an In vacancy near the interface of Al2O3 on As-terminated In0.5Ga0.5As(001), 2.3 Å into the In0.5Ga0.5As from interface 2, the lower As-terminated (001) face of In0.5Ga0.5As against Al2O3, at a site bonded to 4 As by HISS (remark: one site in one model; a metastable level in HSE06; the defect moves or rebonds away from this site; includes a wider rearrangement of the stack; the same calculation in HSE06 missed its lab check) → ε(-1/-2) − E_VBM, In0.5Ga0.5As 0.42 eV
In_P point defect near the interface of a coherent In0.5Ga0.5As epilayer on InP(001), depth 2.1 Å in InP from interface 1, 4 In nearest neighbours by TASK (remark: one site in one model; one charge is only metastable; the same calculation in HSE06 missed its lab check) → ε(+2/+1) − E_VBM, In0.5Ga0.5As -0.26 eV, ε(-1/-2) − E_VBM, In0.5Ga0.5As 0.89 eV